| compound | symmetry | case | method | remark | result |
|---|---|---|---|---|---|
| Cu2WS2Se2 | Fmm2, No. 42 | two-dimensional crystal, 2 monolayers | PET-MAD-S 1.6+D3(BJ) (machine-learned potential) | - | cleavage energy 0.40 J/m² |
| GeSiN2O | P21 | (100) surface, 9.7 Å film | r2SCAN+D3(BJ) | - | ionization potential 7.02 eV |
| Nb2HfO6 | P42/mnm, No. 136 | (001)-oriented surface, d_slab = 4.5 Å | DFT-HSE06 | - | calculated band gap 2.99 eV |
| AgGaNBr | R3m | - | DFT-PBEsol | - | lattice constant a 3.324 Å; lattice constant c 21.22 Å |
| ordered Cs0.5Rb0.5F | P4/mmm, No. 123 | - | GW (G0W0@PBE) | - | calculated band gap 8.29 eV |
| ordered Cs0.5Rb0.5Cl0.75Br0.25 | Pmm2, No. 25 | +0.8% biaxial strain in the (100) plane, {110} in the parent tetragonal cell | HSE06@PBE | - | calculated widest gap near the Fermi level 5.722 eV; calculated gap between filled and empty levels 5.722 eV |
| Al6CoNi2 | P-31m, No. 162 | - | MEAM (force field) | - | bulk modulus 113 GPa |
| AlIn2GaP4 | Pm | - | DFT-PBEsol | - | transverse speed of sound in a polycrystal 3.062 km/s; elastic Debye temperature 358.9 K |
| cubic barium metastannate | - | Rb(Ba) defect, 1 out of 7 | vdW-DF-C09 | doubtful: it includes the strain energy of another functional's geometry | substitution energy 4.68 eV |
| bismite (bismuth sesquioxide) | - | (010)-oriented surface, d_slab = 8.1 Å | DFT-PBEsol | - | electron affinity 2.75 eV |
| Li2MgPb | P63/mmc | (0001) surface, 17.3 Å film | HSEsol | doubtful: the k-mesh, or the interpolation on it, may be too coarse | work function 3.05 eV |
| GeBiSbTe4 | Cm, No. 8 | two-dimensional crystal, 1L | PBE+rVV10L | doubtful: it includes the strain energy of another functional's geometry | energy of formation -0.10 eV per atom |
| In3PAsSb | Cm | (010) surface, 6.5 Å film | DFT-r2SCAN | - | electron affinity 4.42 eV |
| ordered Cd0.2Zn0.8Se | R3m, No. 160 | - | PET-OMat-S (machine-learned potential) | - | volume 24.8 Å³ per atom |
| ordered InTe0.25Se0.5S0.25 | Cm, No. 8 | two-dimensional crystal, 1L | DFT-PBE | doubtful | ionization potential 5.38 eV |
| Sc2CO | R-3m, No. 166 | - | DFT-r2SCAN | - | volume 12.1 Å³ per atom |